r2SCAN run on YbSb2O4Cl (P4/mmm) finished: density of states within about 0.4 eV of the Fermi level = 0.321 states/eV per atom
PBEsol run on PdSe (R3m, No. 160), neutral antisite Pd on the Se sublattice (Pd_{Se}), supercell of 30 atoms finished: density of states within about 0.4 eV of the Fermi level = 0.504 states/eV per atom
r2SCAN+SOC run on HfIr2Ga (Fmmm) finished: density of states within about 0.4 eV of the Fermi level = 0.233 states/eV per atom
HSE06 run on Mg7Y3Ru (P63/mmc, No. 194), Ta dopant on an Y site (Ta_{Y}), substitution level 1/12 finished: density of states within about 0.4 eV of the Fermi level = 0.522 states/eV per atom
HISS run on Zr3SSe4Te (P3m1, No. 156), As dopant on a S site (As_{S}), substitution level 1/4 (remark: doubtful: the average over energy may be far from the value at the Fermi level itself, and can even change the other way) finished: density of states within about 0.4 eV of the Fermi level = 0.069 states/eV per atom
LDA run on MgLa3Al2 (P4/mmm, No. 123) finished: density of states within about 0.4 eV of the Fermi level = 0.818 states/eV per atom
LDA run on SnGe7 (Pm, No. 6), neutral Ge vacancy (V_{Ge}) (site 11 of 14), supercell of 32 atoms finished: density of states within about 0.4 eV of the Fermi level = 0.186 states/eV per atom
PBEsol run on RuRh5Pd2 (I4/mmm, No. 139), neutral antisite Rh on the Pd sublattice (Rh_{Pd}), supercell of 32 atoms finished: density of states within about 0.4 eV of the Fermi level = 1.277 states/eV per atom
PBEsol run on LuAgSn (P-62m, No. 189), Au dopant on an Ag site (Au_{Ag}), 16.7% Au substitution finished: density of states within about 0.4 eV of the Fermi level = 0.193 states/eV per atom
MS0 run on YPd3S4 (Pm-3n), P substituting for S, 1 in 16 finished: density of states within about 0.4 eV of the Fermi level = 0.261 states/eV per atom
PBEsol run on Fe5Co (P4/mmm, No. 123) finished: density of states within about 0.4 eV of the Fermi level = 0.843 states/eV per atom, spin polarisation near the Fermi level = 12.52 %, largest spin moment on one atom = 2.509 μB
PBEsol run on Ti4SiN2 (Cmcm, No. 63), O dopant on a N site (O_{N}), substitution level 1/12 finished: density of states within about 0.4 eV of the Fermi level = 0.517 states/eV per atom
HSEsol run on Mg4In3Ga2 (C2/m, No. 12) finished: density of states within about 0.4 eV of the Fermi level = 0.329 states/eV per atom
r2SCAN+rVV10 run on NiCo2S4 (I41/amd, No. 141), Ga dopant on a Ni site (Ga_{Ni}), substitution level 1/4 finished: density of states within about 0.4 eV of the Fermi level = 0.498 states/eV per atom
r2SCAN run on CrFeAs (P-62m, No. 189), Ni dopant on a Cr site (Ni_{Cr}), substitution level 1/9 (remark: not the ground state) finished: density of states within about 0.4 eV of the Fermi level = 0.879 states/eV per atom, spin polarisation near the Fermi level = 3.99 %, net spin moment of the cell = 34.77 μB, largest spin moment on one atom = 2.818 μB
LDA run on VSnS4 (Imma, No. 74) finished: density of states within about 0.4 eV of the Fermi level = 0.578 states/eV per atom, spin polarisation near the Fermi level = 37.38 %, largest spin moment on one atom = 0.784 μB